Simulation summary

Compound  Symmetry  Case  Theory  Remark  Result  expt.
ZrPtS4  -  sheet, +1% uniaxial strain in its plane, at right angles to a shortest lattice vector  GGA-PBEsol  -  lowest optical phonon at the zone centre (negative if imaginary) -131.6 cm⁻¹  -
PdPt3GeSi3  Pm  -  SevenNet-l3i5 (machine-learned potential)  -  lowest optical phonon at the zone centre (negative if imaginary) -33.70 cm⁻¹  -
delafossite AgInO2  -  -  GGA-PBEsol  -  lowest optical phonon at the zone centre (negative if imaginary) 84.18 cm⁻¹  -
lead thallium niobium oxide (Pb2TlNbO6)  #38  -  MACE-MPA-0 (machine-learned potential)  -  lowest optical phonon at the zone centre (negative if imaginary) 46.15 cm⁻¹  -
Al1 B1 N2  #156  -4.5% biaxial strain parallel to (0001)  GGA-PBE  -  lowest optical phonon at the zone centre (negative if imaginary) 139.3 cm⁻¹; mean electronic relative permittivity 4.858  -
NaSn3  Pm-3m  on the lattice of NaPb3  MACE-MPA-0 (machine-learned potential)  -  lowest optical phonon at the zone centre (negative if imaginary) -39.35 cm⁻¹  -
Ge2BiIn3Te8  Pm  -  PET-OMAD-S (machine-learned potential)  doubtful: it relaxed to a cell whose proportions differ from the given one's by over 8%  lowest optical phonon at the zone centre (negative if imaginary) 18.61 cm⁻¹  -
CLYC (Cs2LiYCl6)  -  +2% [110] uniaxial strain  GGA-PBEsol  -  lowest optical phonon at the zone centre (negative if imaginary) 33.51 cm⁻¹; mean electronic relative permittivity 3.047; long-wavelength refractive index (mean over directions) 1.746  unstrained Cs2LiYCl6 (Fm-3m): refractive index = 1.81 (at 305 nm)
calcium bismuth vanadium oxide (Ca3BiVO7)  #107  -  PET-OMat-S (machine-learned potential)  -  lowest optical phonon at the zone centre (negative if imaginary) -145.2 cm⁻¹  -
W3Ti2Al4 intermetallic  #21  -  EAM (force field)  -  lowest optical phonon at the zone centre (negative if imaginary) 41.71 cm⁻¹  -
ordered Hf0.5Zr0.5Se2  #115  pressurized to 2 GPa  PET-OMAD-S (machine-learned potential)  -  lowest optical phonon at the zone centre (negative if imaginary) -46.73 cm⁻¹  -
ordered Hg0.5Zn0.5S0.5Se0.5  #156  +1.6% biaxial strain parallel to (0001), zero out-of-plane strain  GGA-PBEsol  -  lowest optical phonon at the zone centre (negative if imaginary) 20.71 cm⁻¹  -
C1 In2 O1  #156  -  SevenNet-0 (machine-learned potential)  -  lowest optical phonon at the zone centre (negative if imaginary) 76.63 cm⁻¹  -
sinoite (Si2N2O)  -  +3% biaxial strain parallel to (100)  GGA-PBEsol  -  lowest optical phonon at the zone centre (negative if imaginary) 144.9 cm⁻¹; mean electronic relative permittivity 3.393; long-wavelength refractive index (mean over directions) 1.842  unstrained Si2N2O (sinoite, Cmc21): refractive index = 1.85 (at 589 nm, greatest principal value)
hexagonal-diamond Ge  #194  pressurized to 1.5 GPa  optB88-vdW  -  lowest optical phonon at the zone centre (negative if imaginary) 48.18 cm⁻¹  -
BO2N  -  sheet, +1% uniaxial strain in its plane, at right angles to a shortest lattice vector, other dimensions held  rev-vdW-DF2  -  lowest optical phonon at the zone centre (negative if imaginary) 190.8 cm⁻¹  -
Ag3Zn3InSn intermetallic  #6  -  SevenNet-0 (machine-learned potential)  -  lowest optical phonon at the zone centre (negative if imaginary) 21.15 cm⁻¹  -
wurtzite InAs  P63mc  -  DFT-LDA  -  lowest optical phonon at the zone centre (negative if imaginary) 38.64 cm⁻¹  -
ordered Si0.5Ge0.5  #51  -  SevenNet-l3i5 (machine-learned potential)  -  lowest optical phonon at the zone centre (negative if imaginary) 118.1 cm⁻¹  -
NbSSe  -  sheet  MACE-MPA-0 (machine-learned potential)  -  lowest optical phonon at the zone centre (negative if imaginary) 136.5 cm⁻¹  -
lead chloride (PbCl2)  -  sheet  GGA-PBE  -  lowest optical phonon at the zone centre (negative if imaginary) 77.14 cm⁻¹  -
rubidium platinum carbide (Rb2PtC2)  #164  in the K2PtC2 lattice  GGA-PBE  -  lowest optical phonon at the zone centre (negative if imaginary) 43.96 cm⁻¹  -
NiCuZn2 intermetallic  #47  -2.4% biaxial strain parallel to (010)  GGA-PBE  -  lowest optical phonon at the zone centre (negative if imaginary) 116.1 cm⁻¹  -
TiAl intermetallic  #187  +1% biaxial strain parallel to (0001)  PET-OMat-S (machine-learned potential)  -  lowest optical phonon at the zone centre (negative if imaginary) 175.1 cm⁻¹  -